Simulation summary

We ran PBEsol on FeZn2Cu (P4/mmm) and found that its longitudinal speed of sound in a polycrystal is 5.064 km/s, its transverse speed of sound in a polycrystal is 2.522 km/s and its elastic Debye temperature is 367.2 K. We ran PBEsol on AgTlGeCl6 (P312) and found that its formation energy is -0.79 eV per atom. We ran HSE06 on In3GaSb4 (I-42m) and found that its computed band gap is 0.30 eV. We ran PBEsol+D3(BJ) on Sr2IrH5 (I4mm) and found that its lowest optical phonon at the zone centre (negative if imaginary) is 121.2 cm⁻¹. When AgCdGaSe3 (Cm) is calculated with r2SCAN, the computed band gap is 0.27 eV. We ran r2SCAN on In4GaP3Bi2 (Imm2) and found that its density of states within about 0.2 eV of the Fermi level is 0.050 states/eV per atom. When YNi3Au2 (P6/mmm) is calculated with SevenNet-l3i5 (machine-learned potential) (remark: without LO-TO splitting), the highest zone-center phonon is 243 cm⁻¹. We ran PBEsol on W5Mo (P4/mmm) (lattice fixed to that of Nb5Mo) and found that its density of states within about 0.2 eV of the Fermi level is 0.515 states/eV per atom. When MgCd2Zn4O7 (Cm) (+1% isotropic strain within the (001) plane) is calculated with r²SCAN+SOC, the computed smallest direct gap is 1.419 eV. We ran LDA on KCuS (P-6m2) and found that its volume is 20.0 Å³ per atom. When TiPd5P (P4/mmm) is calculated with r2SCAN (remark: without LO-TO splitting), the highest zone-center phonon is 321 cm⁻¹. We ran r2SCAN on Zr2TiNi (P4/mmm) (remark: without LO-TO splitting) and found that its highest zone-center phonon is 243 cm⁻¹. We ran PBEsol on Li2PbF6 (P-31m) and found that its elastic constant C33 is 99.21 GPa, its elastic constant C44 is 43.82 GPa, its Poisson's ratio (Hill average) is 0.258, its longitudinal speed of sound in a polycrystal is 4.303 km/s, its transverse speed of sound in a polycrystal is 2.457 km/s and its elastic Debye temperature is 361.2 K. When Lu6In3PN2 (C2/m) is calculated with PBEsol, the bulk modulus is 88 GPa. When Sr2Ga3Al (P-6m2) is calculated with r²SCAN-L, the volume is 25.9 Å³ per atom. We ran GFN1-xTB (tight binding) on Ga3AlAs3Bi (R3m) and found that its volume is 26.7 Å³ per atom.